Calculated properties

Task: estimate the RPBE on r2SCAN+rVV10 geometries result for a shorted FeCAP made of (001)-oriented Pca21 Hf0.5Zr0.5O2 and (100)-oriented, oxygen-terminated IrO2 electrodes (8 cation planes thick, ordered alloy, rutile IrO2 strained to fit the film, abrupt single-domain model, polarization counted from cubic fluorite, with 1/2 O added for each outermost cation at its top interface, polarized toward the top interface) (remark: not checked against measurements; an electrode reconstructed).
Answer: internal electric field along the film normal (positive along the polarization) 3.9 MV/cm